crystal, symmetry, functional, result
Ni2ZnIn, No. 225, r2SCAN, ⟨V_Bader⟩(Ni) 13.0 Å3; ⟨V_Bader⟩(Zn) 12.2 Å3; ⟨V_Bader⟩(In) 15.3 Å3
TaVGeC, No. 187, r2SCAN, ⟨V_Bader⟩(Ta) 12.8 Å3; ⟨V_Bader⟩(V) 9.1 Å3; ⟨V_Bader⟩(Ge) 18.9 Å3; ⟨V_Bader⟩(C) 11.2 Å3
Ba3La3YTe8, No. 166, r2SCAN+rVV10, ⟨V_Bader⟩(Ba) 29.5 Å3; ⟨V_Bader⟩(La) 24.5 Å3; ⟨V_Bader⟩(Y) 17.2 Å3; ⟨V_Bader⟩(Te) 50.5 Å3
Mg2CuAg, No. 123, r2SCAN, ⟨V_Bader⟩(Mg) 6.1 Å3; ⟨V_Bader⟩(Cu) 25.3 Å3; ⟨V_Bader⟩(Ag) 29.2 Å3
Ti3VC4, No. 139, r2SCAN, ⟨V_Bader⟩(Ti) 7.6 Å3; ⟨V_Bader⟩(V) 7.9 Å3; ⟨V_Bader⟩(C) 11.9 Å3
SnS2O6F2, No. 14, r2SCAN+rVV10, ⟨V_Bader⟩(Sn) 21.8 Å3; ⟨V_Bader⟩(S) 3.6 Å3; ⟨V_Bader⟩(O) 15.7 Å3; ⟨V_Bader⟩(F) 15.7 Å3
KTl(HF2)2, No. 97, r2SCAN, ⟨V_Bader⟩(K) 19.6 Å3; ⟨V_Bader⟩(Tl) 27.7 Å3; ⟨V_Bader⟩(H) 0.9 Å3; ⟨V_Bader⟩(F) 16.6 Å3
C6H13Cl2NO2PtS, No. 2, r2SCAN+rVV10, ⟨V_Bader⟩(Cl) 31.8 Å3